DFT results

gaseous TeF2⁺, doublet, cation of: tellurium difluoride
functional: ωB97X-D3(BJ)
central atom–ligand distance d(Te–F): 1.824 angstrom
angle between two Te–F bonds: 96 deg